Calculated properties

Li2SnSiS4 [Cm, #8] by r2SCAN+rVV10 -> calculated minimum direct band gap 2.48 eV
BaSrSbO4 [P1, #1] by HSE -> calculated minimum direct band gap 3.05 eV
In2AsSeBr [P3m1, #156] by HSE -> calculated minimum direct band gap 0.82 eV, calculated density 5.06 g/cm3, energy relative to competing phases 70 meV per atom
Mg3In2N4 [P-3m1, #164] by r²SCAN -> calculated minimum direct band gap 0.55 eV